Calculated properties

formula & space group & case & functional & remark & average electron effective mass [mₑ] & observed \\
\hline
LuTaO₄ & Pmn2₁ & - & DFT-PBE & - & 1.02 & - \\
α-Si3N4 & P31c & +1.2% uniaxial strain along [0001] & DFT-PBE & doubtful & 0.58 & Si3N4 (amorphous): electron mass 0.5 m_e (film, approximate value) \\
ordered WS₀.₇₅Se₁.₂₅ & Cm & - & PBE+D3(BJ) & doubtful & 0.47 & - \\
ordered Ga₀.₅Al₀.₅N & P3m1 & biaxial ε_∥ = +1.6%, (0001) plane & DFT-PBEsol & - & 0.23 & - \\